{"compound": "[BiF₃(H₂O)₂]⁰(aq)", "system": "distorted square pyramidal, singlet", "method": "ωB97M-V/SMD//B3LYP-D4 with no outer waters", "smallest Wiberg bond order among the Bi–F bonds": 0.47, "maximum Bi–F bond order (Wiberg)": 0.52, "Wiberg bond index (WBI) of the Bi–water bond": 0.17}